Cs2Cu3Au3S4 in P-3m1
functional: r2SCAN+rVV10
shear modulus μ: 9 GPa
elastic modulus: 24 GPa

Ni3GeV4O16 in P2/m, #10
functional: r2SCAN+U
shear modulus μ: 46 GPa
elastic modulus: 120 GPa

iron monoboride in Cmcm, #63
functional: DFT (r2SCAN)
shear modulus μ: 180 GPa
elastic modulus: 437 GPa
experiment: FeB (Pnma): Young's modulus = 343 GPa (298 K)

BiRu2O6 in P-31m, #162
functional: DFT (r2SCAN)
shear modulus μ: 63 GPa
elastic modulus: 166 GPa

GdTi4C2O4 in P2/m
functional: DFT (r2SCAN)
shear modulus μ: 116 GPa
elastic modulus: 288 GPa

OsRh15As8 in P-42m, #111
functional: DFT (r2SCAN)
shear modulus μ: 78 GPa
elastic modulus: 208 GPa

KTa2Mo2Si8N16 in Amm2, #38
functional: DFT (r2SCAN)
shear modulus μ: 56 GPa
elastic modulus: 141 GPa

Mg4CdIn2Ga4O8(PO4)4 in C2/m, #12
functional: r2SCAN+rVV10
shear modulus μ: 65 GPa
elastic modulus: 167 GPa